DFT results

An O atom (bonded to 2 In and 2 Zn; 3.32 Å from the defect) at interstitial H (charge -1; as a hydroxyl; nearest metals Ga at 2.5 Å, Ga at 2.5 Å, Ga at 2.8 Å, Ga at 2.9 Å and In at 3.0 Å) in amorphous InGaZnO4 was studied in HSE06 on r²SCAN geometries (remark: such values missed their lab check; a learned potential made the glass; metals trap two of the electrons, and in HSE06 such forms are almost never as stable as charge +1; includes a lasting rearrangement of the glass), where its NQCC C_Q for ¹⁷O equals 2.27 MHz.

The etch step (*CH2)SiF2(CH3) + HF(g) + NH3(g) → *CH3 + NH3(g) + SiF3(CH3)(g) (HF breaking the last Si-C back bond, with NH3 as the proton's relay) on α-cristobalite SiO2(101) with 4.9 single silanols per nm² (1.63 nm² cell) was studied in HSE06-D3(BJ)//r²SCAN+rVV10 with a ωB97M-V cluster correction (remark: r2SCAN+rVV10 missed its lab check on barriers; a higher saddle may lie on the way; the saddle covers only a later part of the step; the saddle covers only part of the step), where its energy barrier for the back reaction from the adsorbed product complex equals 2.28 eV.